Calculated properties

InGeSbI6 [P312, #149] by GGA-PBEsol -> computed lowest direct bandgap 0.854 eV
LaAuS2 [C2/m, #12] by HSE -> computed lowest direct bandgap 2.589 eV
Li6Au2IBr3 [C2, #5] by LDA (remark: doubtful: it includes the strain energy of another functional's geometry) -> formation energy -1.16 eV/atom
In3Al2Sb2As3 [R3m, #160], -1% uniaxial deformation along [1-100] by r²SCAN -> lowest ω_opt(Γ) (< 0 if imaginary) 30.26 cm^-1